Computed values

Crystal, Symmetry, System, Theory, Remark, Result
Cu2SrSiS4, No. 121, -, N12, -, effective mass of electrons 0.28 m₀
Al6NiCo5, No. 10, "(100) slab, 6.0 Å film", HSE, doubtful: it includes the strain energy of another functional's geometry, surface energy per unit area 2.37 J m-2
Rh2CoNi5Ag4, P1, -, PET-OMat-S (machine-learned potential), -, G_VRH 42.40 GPa; E_VRH 115.9 GPa; frequency of the highest optical mode at Γ in the computed cell 264.0 cm^-1; mixing energy relative to RhCo3Ag2 and RhNi3Ag2 in the Cm structure 4.557 meV/atom; ν_H 0.366; longitudinal wave speed c_L in a polycrystal 4.493 km s⁻¹
ZnSc3O, No. 221, "neutral Sc vacancy (V_Sc), 40-atom cell", r²SCAN, -, average nearest-neighbor outward relaxation at the defect site 0.052 Å; maximum host-atom displacement Δr_max 0.145 Å
BaInO3, Pm-3m, -, HSE, -, D(E) averaged from about 0.4 eV below to about 0.4 eV above E_F 0.566 states/eV per atom
Sc2AsPO8, No. 38, -, GGA-PBEsol, -, V/N 12.3 Å3/atom
CoZr3Si3, No. 12, "Zr-site Hf (Hf_Zr) (7-fold site), 1 in 18", r²SCAN, -, D(E) averaged from about 0.4 eV below to about 0.4 eV above E_F 0.508 states/eV per atom
Au6InBi5, R32, -, PET-OMat-S (machine-learned potential), -, compression modulus 69 GPa